First-principles data

r2SCAN+rVV10 predicts that a full inhibitor layer of phenylphosphonic acid (bound by PhPO3H2 + OH* → PC6H6O3* + H2O) on model SiOCH: methylated a-SiO$_2$, 2.8 Si-CH$_3$ nm⁻², 1.4 OH nm⁻² (1.45 nm² cell, 0.7 molecules per nm²) (remark: another form might fill its gaps; one patch of a glass that a learned potential made; the slab may have a lower form) has a dipole moment change per cell with respect to the uninhibited surface (positive end outward = positive) of 0.11 e Å.

optB88-vdW//r2SCAN+rVV10 gives the reaction Ru(dmpd)* + H2 → RuH* + Hdmpd on amorphous HfO2 with 6.7 OH per nm², carrying the product of O-H* + Ru(dmpd)2 → O-Ru(dmpd)* + Hdmpd (1.19 nm² cell) (remark: not checked against measurements; one patch of a glass that a learned potential made; the precursor's own reaction is doubtful; the reference surface relaxed to a lower form) a transition-state energy relative to the separated reactants of 0.03 eV and a reaction energy with the products still adsorbed, referenced to the separated reactants of -0.08 eV.